DFT results

Formula, Space group, System, Theory, Remark, Result
NaAgTeI6, "R3, No. 146", -, HSE06+D3, doubtful, directionally averaged hole effective mass (harmonic mean) 1.718 mₑ
CsRbMgMnF6, "Pmmm, No. 47", -, r2SCAN, doubtful, directionally averaged hole effective mass (harmonic mean) 2.062 mₑ
Cs2SrSnGeSe4, "Cm, No. 8", -, revTPSS, doubtful, directionally averaged hole effective mass (harmonic mean) 0.537 mₑ
Ba2ScBiO6, R-3, -, r2SCAN, doubtful, directionally averaged hole effective mass (harmonic mean) 1.161 mₑ
Y2ScAlO6, "P21/c, No. 14", -, PBEsol, -, directionally averaged hole effective mass (harmonic mean) 1.038 mₑ; modulus of rigidity (Hill average) 100.4 GPa; Young's modulus E in the Hill approximation 256.4 GPa; Poisson's ratio (Hill) 0.277; longitudinal wave velocity of the polycrystalline aggregate 7.931 km/s
K4HClBr2, P2/m, -, r2SCAN, doubtful, directionally averaged hole effective mass (harmonic mean) 5.269 mₑ
Ag3Bi3ZrS8, "R-3m, No. 166", -, mBEEF, -, directionally averaged hole effective mass (harmonic mean) 0.260 mₑ
In4AlP3As2, I-4m2, -, PBEsol, doubtful: it relaxed to a cell whose proportions differ from the given one's by over 8%, directionally averaged hole effective mass (harmonic mean) 0.111 mₑ
zinc tin phosphide (ZnSnP2), "Fdd2, No. 43", -, PBEsol, -, directionally averaged hole effective mass (harmonic mean) 0.145 mₑ
Sr2CdTeO6, "C2/m, No. 12", -, r2SCAN+D4, doubtful, directionally averaged hole effective mass (harmonic mean) 2.226 mₑ
BaAu2SnS4, "I222, No. 23", -, HSE06, -, directionally averaged hole effective mass (harmonic mean) 0.598 mₑ
AlGaSe3, "Cc, No. 9", -, PBEsol+D3(BJ), -, directionally averaged hole effective mass (harmonic mean) 0.522 mₑ
Al3As2Sb, Pmn21, -, PBEsol, -, directionally averaged hole effective mass (harmonic mean) 0.304 mₑ; modulus of rigidity (Hill average) 35.40 GPa; Young's modulus E in the Hill approximation 89.82 GPa; Poisson's ratio (Hill) 0.269; empirical Vickers hardness estimate 5.345 GPa
In3Ga3AsP5, "Pm, No. 6", -, r2SCAN, -, directionally averaged hole effective mass (harmonic mean) 0.255 mₑ; modulus of rigidity (Hill average) 31.23 GPa; Young's modulus E in the Hill approximation 81.30 GPa; enthalpy of mixing ΔH_mix from the Cmmm end members InGaP2 and InGaAs2 1.745 meV atom⁻¹; Poisson's ratio (Hill) 0.302; empirical Vickers hardness estimate 4.715 GPa
TaGaOCl4, C2, "sheet, 1 layer", rVV10, -, directionally averaged hole effective mass (harmonic mean) 0.722 mₑ
Al2Se2Te, "I41md, No. 109", -, r2SCAN, -, directionally averaged hole effective mass (harmonic mean) 1.578 mₑ; modulus of rigidity (Hill average) 19.31 GPa; Young's modulus E in the Hill approximation 46.73 GPa; c11 62.88 GPa; c12 11.07 GPa; c13 12.60 GPa
Ca5Bi2O2, "P4/mmm, No. 123", -, MS0, -, directionally averaged hole effective mass (harmonic mean) 0.206 mₑ
CaAl2Te4, "P4/nbm, No. 125", -, r2SCAN+D4, -, directionally averaged hole effective mass (harmonic mean) 0.503 mₑ
YCuOSe, "P4/nmm, No. 129", -, PBEsol, -, directionally averaged hole effective mass (harmonic mean) 0.526 mₑ
SbSe2, C2/m, "sheet, 1 layer", rev-vdW-DF2, -, directionally averaged hole effective mass (harmonic mean) 0.311 mₑ
InRhF6, "C2/m, No. 12", -, optB88-vdW, doubtful, directionally averaged hole effective mass (harmonic mean) 7.684 mₑ
In2F3, C2/m, -, PBEsol, -, directionally averaged hole effective mass (harmonic mean) 0.780 mₑ; modulus of rigidity (Hill average) 15.58 GPa; Young's modulus E in the Hill approximation 40.81 GPa; Poisson's ratio (Hill) 0.310; longitudinal wave velocity of the polycrystalline aggregate 3.266 km/s
Rb2GeClBr3, "Immm, No. 71", -, PBEsol+D3(BJ), -, directionally averaged hole effective mass (harmonic mean) 0.178 mₑ
BeOsSi, "I4mm, No. 107", -, PBEsol, -, directionally averaged hole effective mass (harmonic mean) 0.309 mₑ; modulus of rigidity (Hill average) 201.2 GPa; Young's modulus E in the Hill approximation 477.5 GPa; c11 475.6 GPa; c12 139.2 GPa